Calculated properties

Q: What does r²SCAN give for NaBaZrBiO6 (I-4m2)?
A: The volume per atom is 14 Å³ per atom.

Task: estimate the GGA-PBEsol result for MgCdZn2S4 (P3m1).
Answer: volume per atom 22 Å³ per atom